Simulation summary

formula & space group & case & functional & remark & result \\
\hline
tetragonal Pt$_{5}$AgSi & P4/mmm, #123 & r2SCAN structure & r2SCAN+SOC + Boltzmann transport with a constant mean free path & the same calculation in r2SCAN missed its lab check; the mean Hall coefficient's sign depends on the scattering that is assumed; may not be converged & ordinary Hall effect (OHE) coefficient in a weak a-axis magnetic field at 295 K (negative for electrons) 1.14 ×10⁻¹⁰ m³/C; R$_{H}$ (ordinary, B → 0, B ∥ c, T = 295 K, negative if electron-like) 0.447 ×10⁻¹⁰ m³/C; directionally averaged low-field Hall coefficient R$_{0}$ at T = 295 K 0.908 ×10⁻¹⁰ m³/C \\
hexagonal Cu$_{3}$P & - & r2SCAN structure & PBEsol + Boltzmann transport with a constant mean free path & the same calculation in r2SCAN missed its lab check; a component's sign depends on the scattering that is assumed & ordinary Hall effect (OHE) coefficient in a weak a-axis magnetic field at 295 K (negative for electrons) 22.5 ×10⁻¹⁰ m³/C; R$_{H}$ (ordinary, B → 0, B ∥ c, T = 295 K, negative if electron-like) 89.8 ×10⁻¹⁰ m³/C; directionally averaged low-field Hall coefficient R$_{0}$ at T = 295 K 44.9 ×10⁻¹⁰ m³/C \\
CoPtO$_{2}$ delafossite & - & r2SCAN structure & r2SCAN+SOC + Boltzmann transport with a constant mean free path & the same calculation in r2SCAN missed its lab check; the mean Hall coefficient's sign depends on the scattering that is assumed; may not be converged; so anisotropic that a polycrystal's value can lie far from the mean; numerically unsure, as it hardly conducts in one direction & ordinary Hall effect (OHE) coefficient in a weak a-axis magnetic field at 295 K (negative for electrons) -0.818 ×10⁻¹⁰ m³/C; R$_{H}$ (ordinary, B → 0, B ∥ c, T = 295 K, negative if electron-like) -2.21 ×10⁻¹⁰ m³/C; directionally averaged low-field Hall coefficient R$_{0}$ at T = 295 K -1.28 ×10⁻¹⁰ m³/C \\
trigonal Au$_{3}$In$_{2}$ & P$\bar{3}$m1, #164 & r2SCAN structure & r2SCAN + Boltzmann transport with a constant mean free path & this method missed its lab check; the lattice has imaginary phonons at 295 K in one or more functionals; the bands' parts of the mean Hall coefficient nearly cancel, so unequal scattering could change even its sign & ordinary Hall effect (OHE) coefficient in a weak a-axis magnetic field at 295 K (negative for electrons) 0.553 ×10⁻¹⁰ m³/C; R$_{H}$ (ordinary, B → 0, B ∥ c, T = 295 K, negative if electron-like) 0.769 ×10⁻¹⁰ m³/C; directionally averaged low-field Hall coefficient R$_{0}$ at T = 295 K 0.625 ×10⁻¹⁰ m³/C \\
tetragonal HfGa$_{2}$ & I4$_{1}$/amd, #141 & r2SCAN structure & r2SCAN+SOC + Boltzmann transport with a constant relaxation time & the same calculation in r2SCAN missed its lab check on Hall coefficients for a constant mean free path; a component's sign depends on the scattering that is assumed & ordinary Hall effect (OHE) coefficient in a weak a-axis magnetic field at 295 K (negative for electrons) 1.03 ×10⁻¹⁰ m³/C; R$_{H}$ (ordinary, B → 0, B ∥ c, T = 295 K, negative if electron-like) -2.46 ×10⁻¹⁰ m³/C; directionally averaged low-field Hall coefficient R$_{0}$ at T = 295 K -0.129 ×10⁻¹⁰ m³/C \\
hexagonal Mg$_{3}$Au & P6$_{3}$cm, #185 & r2SCAN structure & r2SCAN + Boltzmann transport with a constant mean free path & this method missed its lab check; a component's sign depends on the scattering that is assumed; may not be converged; the bands' parts of the mean Hall coefficient nearly cancel, so unequal scattering could change even its sign & ordinary Hall effect (OHE) coefficient in a weak a-axis magnetic field at 295 K (negative for electrons) 1.80 ×10⁻¹⁰ m³/C; R$_{H}$ (ordinary, B → 0, B ∥ c, T = 295 K, negative if electron-like) -0.668 ×10⁻¹⁰ m³/C; directionally averaged low-field Hall coefficient R$_{0}$ at T = 295 K 0.974 ×10⁻¹⁰ m³/C \\
tetragonal Hf$_{2}$Au & I4/mmm, #139 & r2SCAN structure & r2SCAN+SOC + Boltzmann transport with a constant relaxation time & the same calculation in r2SCAN missed its lab check on Hall coefficients for a constant mean free path & ordinary Hall effect (OHE) coefficient in a weak a-axis magnetic field at 295 K (negative for electrons) 8.72 ×10⁻¹⁰ m³/C; R$_{H}$ (ordinary, B → 0, B ∥ c, T = 295 K, negative if electron-like) 1.63 ×10⁻¹⁰ m³/C; directionally averaged low-field Hall coefficient R$_{0}$ at T = 295 K 6.36 ×10⁻¹⁰ m³/C \\
Cr5B3 & I4/mcm & r2SCAN structure & r2SCAN + Boltzmann transport with a constant relaxation time & this method missed its lab check on Hall coefficients for a constant mean free path & ordinary Hall effect (OHE) coefficient in a weak a-axis magnetic field at 295 K (negative for electrons) -1.65 ×10⁻¹⁰ m³/C; R$_{H}$ (ordinary, B → 0, B ∥ c, T = 295 K, negative if electron-like) -3.09 ×10⁻¹⁰ m³/C; directionally averaged low-field Hall coefficient R$_{0}$ at T = 295 K -2.13 ×10⁻¹⁰ m³/C \\
half-Heusler MgPtSb & - & - & r2SCAN + Boltzmann transport with electron-phonon scattering & this method missed its lab check on Hall coefficients for a constant mean free path & ordinary Hall effect (OHE) coefficient at 295 K (weak field, negative for electrons) 1.82 ×10⁻¹⁰ m³/C; phonon-limited Hall mobility μ$_{H}$ at 295 K 16 cm²/(V s) \\
TaNi3 & P21/m & r2SCAN structure, axes a < b < c & HSE06 + Boltzmann transport with a constant mean free path & the same calculation in r2SCAN missed its lab check; the mean Hall coefficient's sign depends on the scattering that is assumed; so anisotropic that a polycrystal's value can lie far from the mean & directionally averaged low-field Hall coefficient R$_{0}$ at T = 295 K 0.309 ×10⁻¹⁰ m³/C \\
HfAu & P4/nmm & - & RPBE + Boltzmann transport with electron-phonon scattering & the same calculation in r2SCAN missed its lab check on Hall coefficients for a constant mean free path & ordinary Hall effect (OHE) coefficient in a weak a-axis magnetic field at 295 K (negative for electrons) -0.057 ×10⁻¹⁰ m³/C; R$_{H}$ (ordinary, B → 0, B ∥ c, T = 295 K, negative if electron-like) 1.51 ×10⁻¹⁰ m³/C; directionally averaged low-field Hall coefficient R$_{0}$ at T = 295 K 0.467 ×10⁻¹⁰ m³/C; Hall mobility μ$_{H}$ limited by electron-phonon scattering (T = 295 K, from orientationally averaged quantities) 2.7 cm²/(V s) \\
hexagonal LaTiGe$_{3}$ & P6$_{3}$/mmc, #194 & r2SCAN structure & PBEsol + Boltzmann transport with a constant relaxation time & the same calculation in r2SCAN missed its lab check on Hall coefficients for a constant mean free path; a component's sign depends on the scattering that is assumed & ordinary Hall effect (OHE) coefficient in a weak a-axis magnetic field at 295 K (negative for electrons) -0.299 ×10⁻¹⁰ m³/C; R$_{H}$ (ordinary, B → 0, B ∥ c, T = 295 K, negative if electron-like) -0.087 ×10⁻¹⁰ m³/C; directionally averaged low-field Hall coefficient R$_{0}$ at T = 295 K -0.228 ×10⁻¹⁰ m³/C \\
orthorhombic ScNiSn & Pnma, #62 & r2SCAN structure, axes b < a < c & r2SCAN + Boltzmann transport with a constant relaxation time & this method missed its lab check on Hall coefficients for a constant mean free path; so anisotropic that a polycrystal's value can lie far from the mean & ordinary Hall effect (OHE) coefficient in a weak a-axis magnetic field at 295 K (negative for electrons) 7.44 ×10⁻¹⁰ m³/C; normal Hall coefficient at 295 K (low field along b, negative for n-type conduction) 0.915 ×10⁻¹⁰ m³/C; R$_{H}$ (ordinary, B → 0, B ∥ c, T = 295 K, negative if electron-like) 2.50 ×10⁻¹⁰ m³/C; directionally averaged low-field Hall coefficient R$_{0}$ at T = 295 K 3.62 ×10⁻¹⁰ m³/C \\
rhombohedral La$_{2}$TeI$_{2}$ & R$\bar{3}$m, #166 & r2SCAN structure & r2SCAN+SOC + Boltzmann transport with a constant relaxation time & the same calculation in r2SCAN missed its lab check on Hall coefficients for a constant mean free path; without dispersion, so weakly bound layers or chains may lie too far apart; the mean Hall coefficient's sign depends on the scattering that is assumed; so anisotropic that a polycrystal's value can lie far from the mean; numerically unsure, as it hardly conducts in one direction & ordinary Hall effect (OHE) coefficient in a weak a-axis magnetic field at 295 K (negative for electrons) 7.20 ×10⁻¹⁰ m³/C; R$_{H}$ (ordinary, B → 0, B ∥ c, T = 295 K, negative if electron-like) -1.06 ×10⁻¹⁰ m³/C; directionally averaged low-field Hall coefficient R$_{0}$ at T = 295 K 4.45 ×10⁻¹⁰ m³/C \\
HfOsGe & P-62m & r2SCAN structure & HSE06 + Boltzmann transport with a constant relaxation time & the same calculation in r2SCAN missed its lab check on Hall coefficients for a constant mean free path; a component's sign depends on the scattering that is assumed; so anisotropic that a polycrystal's value can lie far from the mean & ordinary Hall effect (OHE) coefficient in a weak a-axis magnetic field at 295 K (negative for electrons) 0.769 ×10⁻¹⁰ m³/C; R$_{H}$ (ordinary, B → 0, B ∥ c, T = 295 K, negative if electron-like) -23.7 ×10⁻¹⁰ m³/C; directionally averaged low-field Hall coefficient R$_{0}$ at T = 295 K -7.38 ×10⁻¹⁰ m³/C \\
orthorhombic Pt$_{2}$Al & Pnma, #62 & r2SCAN structure, axes b < a < c & LAK + Boltzmann transport with a constant relaxation time & the same calculation in r2SCAN missed its lab check on Hall coefficients for a constant mean free path; a component's sign depends on the scattering that is assumed & ordinary Hall effect (OHE) coefficient in a weak a-axis magnetic field at 295 K (negative for electrons) 3.40 ×10⁻¹⁰ m³/C; normal Hall coefficient at 295 K (low field along b, negative for n-type conduction) 1.29 ×10⁻¹⁰ m³/C; R$_{H}$ (ordinary, B → 0, B ∥ c, T = 295 K, negative if electron-like) 3.56 ×10⁻¹⁰ m³/C; directionally averaged low-field Hall coefficient R$_{0}$ at T = 295 K 2.75 ×10⁻¹⁰ m³/C \\